Simulation summary

- aqueous conversion of [Ce(C6H4O2)(OH)(H2O)4] (distorted pentagonal bipyramidal, doublet, ligand bound by 2 phenolic O) to [Ce(C6H4O2)(OH)(H2O)3] (trigonal prismatic, doublet, ligand bound by 2 phenolic O), balanced by liquid water; ligand, in any protonation state: catecholate: PBE0-D3(BJ)/SMD//B3LYP-D4 with no outer waters (remark: not checked against measurements) standard Gibbs energy difference (products − reactants) at 25 °C -7.1 kJ/mol
- the aqueous conversion of [Ni(C2H6O7P2)(H2O)4] (octahedral, triplet, ligand bound by 2 phosphoryl O, protonated at alcohol O and phosphoryl O ×2) to [Ni(C2H6O7P2)(H2O)5] (octahedral, triplet, ligand bound by 1 phosphoryl O, protonated at alcohol O and phosphoryl O ×2), balanced by liquid water; ligand, in any protonation state: 1-hydroxyethane-1,1-diphosphonate: PBE0-D3(BJ)/SMD//B3LYP-D4 with no outer waters (remark: not checked against measurements) standard Gibbs energy difference (products − reactants) at 25 °C 19.4 kJ/mol
- the aqueous conversion of [InCl(OH)(H2O)4]⁺ (octahedral, singlet) to [InCl(OH)(H2O)5]⁺ (pentagonal bipyramidal, singlet), balanced by liquid water: ωB97M-V/SMD//B3LYP-D4 with no outer waters (remark: not checked against measurements) standard Gibbs energy difference (products − reactants) at 25 °C 11.5 kJ/mol
- the aqueous conversion of [As(OH)2(H2O)]⁺ (trigonal pyramidal, singlet) to [As(OH)2(H2O)2]⁺ (seesaw, singlet), balanced by liquid water: ωB97M-V/SMD//B3LYP-D4 with 12 explicit outer waters and a learned potential's vibrations (remark: not checked against measurements; unsure by about 10 kJ/mol) standard Gibbs energy difference (products − reactants) at 25 °C 12.0 kJ/mol
- the aqueous conversion of [MoO2(C2H4NO2)(OH)(H2O)] (distorted octahedral, singlet, ligand bound by 1 amine N and 1 carboxyl O) to [MoO2(C2H4NO2)(OH)] (trigonal bipyramidal, singlet, ligand bound by 1 amine N and 1 carboxyl O), balanced by liquid water; ligand, in any protonation state: glycinate: PBE0-D3(BJ)/SMD//B3LYP-D4 with no outer waters (remark: not checked against measurements) standard Gibbs energy difference (products − reactants) at 25 °C -1.9 kJ/mol
- aqueous conversion of [Co(C2H3O2)(H2O)5]⁺ (octahedral, quartet, ligand bound by 1 carboxyl O) to [Co(C2H3O2)(H2O)3]⁺ (trigonal bipyramidal, quartet, ligand bound by 2 carboxyl O), balanced by liquid water; ligand, in any protonation state: acetate: PBE0-D3(BJ)/SMD//B3LYP-D4 with no outer waters (remark: not checked against measurements) standard Gibbs energy difference (products − reactants) at 25 °C 13.2 kJ/mol
- aqueous conversion of [Ga(OH)3(H2O)2] (trigonal bipyramidal, singlet) to [Ga(OH)3(H2O)] (tetrahedral, singlet), balanced with H2O(l): ωB97M-V/SMD//B3LYP-D4 with 12 explicit outer waters and a learned potential's vibrations (remark: not checked against measurements; unsure by about 10 kJ/mol) standard Gibbs energy difference (products − reactants) at 25 °C 11.0 kJ/mol
- aqueous conversion of [FeF2(OH)(H2O)]⁻ (distorted tetrahedral, quintet) to [FeF2(OH)]⁻ (trigonal planar, quintet), balanced with H2O(l): LC-ωPBE-D3(BJ)/SMD//B3LYP-D4 with no outer waters (remark: not checked against measurements) standard Gibbs energy difference (products − reactants) at 25 °C -9.7 kJ/mol